{"formula": "rhombohedral Al2 Ga2 N1 P3", "sg": "R3m, rhombohedral", "case": "(11-20) face, 5.5 Å film", "xc": "DFT (LDA)", "remark": "doubtful: it includes the strain energy of another functional's geometry", "surface energy σ [J/m^2]": 0.91}
{"formula": "trigonal Al2 C4 Ti3 W3", "sg": "P3m1, trigonal", "case": "Mo-on-Ti substitution (site 3 of 3), 16.7% Mo", "xc": "DFT (r2SCAN)", "density of electronic states g(E) within roughly 0.4 eV on either side of the Fermi level [states/eV per atom]": 0.471}